First-principles data

compound	space group	system	theory	G_VRH [GPa]	VRH-averaged elastic modulus E [GPa]	highest zone-center phonon frequency of the computed cell [cm^-1]	isotropic Poisson ratio (VRH)	polycrystalline longitudinal sound velocity [km s⁻¹]	speed of sound (shear waves, polycrystal) [km s⁻¹]
Hf3Nb3Si2	R32, no. 155	periodic 1/1 multilayer	MACE-MPA-0 (machine-learned potential)	76.83	201.3	211.5	0.310	5.199	2.727